IrW₃O₈ [Immm, no. 71] / TPSS (remark: doubtful: it includes the strain energy of another functional's geometry) / mixing energy relative to IrO₂ and WO₂ in the P42/mnm structure 17.54 meV atom⁻¹